DFT results

r2SCAN+rVV10//rev-vdW-DF2 run on the reaction MoOI2* → MoI2* + O* on Si-terminated Mo5Si3(110) (remark: the same calculation in rev-vdW-DF2 missed its lab check; the saddle has no imaginary mode on a rigid slab) finished: activation energy from the adsorbed reactant = 0.42 eV
transition-state theory on PBEsol with r2SCAN+rVV10's prefactor run on lone Mg adatom at a square-microfaceted A step on Al(111) (remark: the same calculation in r2SCAN+rVV10 missed its lab check on barriers) finished: single-path rate of adatom descent at the step via the hopping mechanism at 25 °C = 4.3e+08 s⁻¹, single-path rate of adatom descent at the step via the hopping mechanism at 100 °C = 2.4e+09 s⁻¹, single-path rate of adatom descent at the step via the hopping mechanism at 250 °C = 1.8e+10 s⁻¹, single-path rate of adatom descent at the step via the hopping mechanism at 400 °C = 5.3e+10 s⁻¹
RPBE//rev-vdW-DF2 run on reaction HI* → H* + I* on Ru(0001) precovered with 1.9 (EtCp) per nm², in-plane cell area 1.59 nm² (remark: the reactant is unbound in this method, so this means little) finished: activation energy from the adsorbed reactant = 0.45 eV
ωB97M-V/SMD//B3LYP-D4 with 12 explicit outer waters run on aqueous equilibrium [MoO3(HPO4)]²⁻ + H3PO4 + H2O ⇌ [MoO2(HPO4)(H2PO4)(OH)(H2O)]²⁻, ligand, in any protonation state: phosphate (remark: not checked against measurements, and ωB97M-V/SMD's mean absolute error on binding constants is 2.5 log units) finished: log10(Keq) at T = 25 °C = 2.0, standard Gibbs free energy of reaction at 25 °C = -11.2 kJ mol⁻¹